Calculated properties

CdGeP2 chalcopyrite, point defect Co_Ge, 1 in 8 by optPBE-vdW -> total spin magnetic moment of the cell 0.998 μB, maximum atom-resolved spin moment 0.586 μB
Al3As4In3P2 [P3m1], point defect Ge_P (next to 4 Al), 1 in 6 by DFT-r2SCAN (remark: doubtful: the moment doesn't fit the electron count, so bands are partly filled on this k-mesh) -> total spin magnetic moment of the cell 0.556 μB, maximum atom-resolved spin moment 0.091 μB
AgF4NaO4V2 [P2/c], point defect Zr_V, 1 in 8 by r2SCAN+D3(BJ) -> total spin magnetic moment of the cell 1 μB, maximum atom-resolved spin moment 0.342 μB
Mg3S5Te3Zn5 [P3m1], point defect O_i×, 48-atom cell by r2SCAN+rVV10 (remark: doubtful) -> total spin magnetic moment of the cell 0.413 μB, maximum atom-resolved spin moment 0.070 μB
AlCoMn2 [F-43m], point defect Ag_Mn (next to 4 Co and 4 Mn), 1 in 16 by DFT-PBEsol (remark: doubtful: the moment doesn't fit the electron count, so bands are partly filled on this k-mesh) -> total spin magnetic moment of the cell 11.11 μB, maximum atom-resolved spin moment 2.496 μB
alpha-MoNiO4 [C2/m], point defect N_O (site 3 of 5), 3.12% N by DFT-r2SCAN -> total spin magnetic moment of the cell 15 μB, maximum atom-resolved spin moment 1.654 μB
BiInO3 [Pnma], Ti substituting for In, 1 in 8 by r2SCAN+D3(BJ) -> total spin magnetic moment of the cell 1 μB, maximum atom-resolved spin moment 0.726 μB
orthorhombic BeN2Si, point defect Na_Si, 1 in 8 by DFT-r2SCAN -> total spin magnetic moment of the cell 3 μB, maximum atom-resolved spin moment 0.524 μB
IrLi2MgO4 [P2/m], point defect V_Li× (site 2 of 2), 32-atom cell by DFT-r2SCAN (remark: doubtful: two programs disagree under PBEsol) -> total spin magnetic moment of the cell 4.994 μB
CsCl-type CoSi [Pm-3m], Nb substituting for Co, 25% Nb by DFT-PBEsol (remark: doubtful) -> total spin magnetic moment of the cell 0.001 μB, maximum atom-resolved spin moment 0.000 μB
Ag2CdSnSe4 [I-42m], P substituting for Se, 1 in 20 by B1WC -> total spin magnetic moment of the cell 1 μB, maximum atom-resolved spin moment 0.213 μB
K2O2Pb [P-1], point defect N_O (site 1 of 4), 1 in 16 by r2SCAN+rVV10 -> total spin magnetic moment of the cell 1 μB, maximum atom-resolved spin moment 0.784 μB
BaFeLa2S5 [I4/mcm], point defect Cr_Fe, 1 in 4 by DFT-r2SCAN -> total spin magnetic moment of the cell 16 μB, maximum atom-resolved spin moment 3.355 μB
6H-BaO3Ti, point defect Ag_Ti (site 1 of 2), 1 in 6 by DFT-PBEsol -> total spin magnetic moment of the cell 1 μB, maximum atom-resolved spin moment 0.336 μB
AsGa6N3P2 [C222], point defect Si_P, 1 in 4 by DFT-PBEsol (remark: doubtful) -> total spin magnetic moment of the cell 0.124 μB, maximum atom-resolved spin moment 0.021 μB
BiSBr [P21/m], neutral Bi vacancy, 24-atom cell by TASK -> total spin magnetic moment of the cell 1 μB, maximum atom-resolved spin moment 0.264 μB